* HgSnCl6 [R-3]: DFT (LDA) theoretical lowest direct bandgap 1.483 eV
* Cd5MgS4Se2 [Pmm2]: DFT-HSE06 theoretical lowest direct bandgap 2.144 eV
* TeSbBr [P3m1]: HSE06+D3(BJ) theoretical lowest direct bandgap 1.111 eV
* ordered Y2Se1.5S1.5 [Pmc21]: HISS theoretical lowest direct bandgap 1.877 eV
* Al3NPAs [P3m1]: DFT-HSE06 theoretical lowest direct bandgap 0.161 eV
* SrLiAs [P63/mmc]: HISS theoretical lowest direct bandgap 2.249 eV, hole effective mass (harmonic mean over directions) 0.280 m₀, Voigt–Reuss–Hill shear modulus 37.21 GPa, Young's modulus (Voigt–Reuss–Hill average) 87.04 GPa, stiffness matrix element C11 103.1 GPa, stiffness matrix element C12 18.68 GPa
* ordered In1.5Al0.5O3 [R3]: DFT-HSE06 theoretical lowest direct bandgap 3.552 eV
* B8 BaO, (11-20) in-plane biaxial strain of -1%: DFT-r2SCAN theoretical lowest direct bandgap 2.903 eV [experimental value: unstrained BaO (NaCl type, Fm-3m): smallest direct gap = 3.98 eV (single crystal, 2 K, direct gap at X point)]